PBE run on MnAs2P2 in C2/c finished: formation energy per atom = -0.19 eV atom⁻¹